First-principles data

crystal  functional  remark  result
Au (111)/CsPbF₃ (100) stack  r²SCAN+rVV10  this method failed a lab check: work of separation  interface separation energy 0.440 J/m²
NaBr (100)/BaB₂O₄ (112̄0) stack  r²SCAN+rVV10  -  interface separation energy 0.553 J/m²; smallest cross-interface atomic separation 2.22 Å; interfacial dipole 1.09 eV
P-4m2 CdZnTe2(100) [zincblende (110)] on I4/mmm Ca4Sb2O(001)  r²SCAN+rVV10  -  interface separation energy 0.424 J/m²; smallest cross-interface atomic separation 2.93 Å; interfacial dipole 0.850 eV
Ta (111)/CaGa₂As₂ (101̄4) stack  r²SCAN+rVV10  this method failed a lab check: work of separation  interface separation energy 2.59 J/m²
monoclinic MoO₂ (010)/YPd₃ (111) stack  r²SCAN+rVV10  -  interface separation energy 2.04 J/m²; smallest cross-interface atomic separation 2.17 Å; ΔΦ (MoO₂ relative to YPd₃) 0.948 eV
Pt (111)/Po (100) stack  r²SCAN+rVV10  -  interface separation energy 2.11 J/m²; smallest cross-interface atomic separation 2.71 Å; ΔΦ (Pt relative to Po) 1.23 eV
HfN (100)/CdUO₄ (010) stack  r²SCAN+rVV10  this method failed a lab check: work of separation  interface separation energy 3.05 J/m²
W (110) in contact with MoN (0001)  r²SCAN+rVV10  -  work of interfacial separation per unit area 5.39 J/m²; W_ad (capped at 2γ_metal) 5.39 J/m²; wetting angle 67.9 °; metal–substrate distance 1.22 Å
ferroelectric orthorhombic ZrO₂ (100)/Bi₂Se₃ (0001) stack  r²SCAN+rVV10  -  interface separation energy 0.167 J/m²; smallest cross-interface atomic separation 2.95 Å; interfacial dipole 0.221 eV
Im-3m Na(100) on Pnma Cr3C2(001), fit 3  r²SCAN+rVV10  -  interface separation energy 1.27 J/m²; smallest cross-interface atomic separation 2.70 Å; ΔΦ (Na relative to Cr₃C₂) -2.14 eV
HfGeTe₄ (010)/Bi₂GeO₅ (110) stack  r²SCAN+rVV10  -  interface separation energy 0.265 J/m²; smallest cross-interface atomic separation 2.72 Å; interfacial dipole 0.480 eV
YNi₂ (110)/MnSb (101̄0) stack  r²SCAN+rVV10  -  interface separation energy 2.50 J/m²; smallest cross-interface atomic separation 2.46 Å; ΔΦ (YNi₂ relative to MnSb) -1.61 eV
Pm-3m NdB6(111) on Fm-3m TiN(100)  r²SCAN+rVV10  -  interface separation energy 1.17 J/m²; smallest cross-interface atomic separation 1.60 Å; ΔΦ (NdB₆ relative to TiN) 1.26 eV
Li₂Te (110)/SnO₂ (100) stack  r²SCAN+rVV10  -  interface separation energy 1.28 J/m²; smallest cross-interface atomic separation 1.83 Å; interfacial dipole -1.59 eV
tetragonal PbTiO₃ (100)/monoclinic Al₂O₃ (100) stack  r²SCAN+rVV10  -  interface separation energy 2.03 J/m²; smallest cross-interface atomic separation 1.94 Å; interfacial dipole -0.647 eV
BaSnO₃ (100)/tetragonal GeO₂ (100) stack  r²SCAN+rVV10  -  interface separation energy 1.08 J/m²; smallest cross-interface atomic separation 1.93 Å; interfacial dipole -2.27 eV
Ta₂B (101)/Sr₂Ta₂O₇ (010) stack  r²SCAN+rVV10  this method failed a lab check: work of separation  interface separation energy 2.28 J/m²
MgAu (110)/KNdTe₂ (101̄4) stack  r²SCAN+rVV10  this method failed a lab check: work of separation  interface separation energy 0.864 J/m²
rhombohedral MoS₂ (0001)/hexagonal CdS (0001)B stack, coincidence cell 2  r²SCAN+rVV10  -  interface separation energy 0.399 J/m²; smallest cross-interface atomic separation 2.56 Å; interfacial dipole -0.344 eV
NiSi₂ (111)/GaAs (110) stack  r²SCAN+rVV10  this method failed a lab check: work of separation  interface separation energy 1.07 J/m²
Cu₂GeTe₃ (010)/TiN (100) stack  r²SCAN+rVV10  -  interface separation energy 0.746 J/m²; smallest cross-interface atomic separation 2.01 Å; ΔΦ (Cu₂GeTe₃ relative to TiN) 2.00 eV
SrH₂ (001)/ZrSiO₄ (100) stack  r²SCAN+rVV10  -  interface separation energy 1.37 J/m²; smallest cross-interface atomic separation 1.96 Å; interfacial dipole -1.26 eV
NbTe₄ (111)/LaZn₅ (0001) stack  r²SCAN+rVV10  -  interface separation energy 1.51 J/m²; smallest cross-interface atomic separation 2.67 Å; ΔΦ (NbTe₄ relative to LaZn₅) 0.711 eV
HfSi (001)/NbIr (100) stack  r²SCAN+rVV10  -  interface separation energy 4.22 J/m²; smallest cross-interface atomic separation 2.27 Å; ΔΦ (HfSi relative to NbIr) -0.701 eV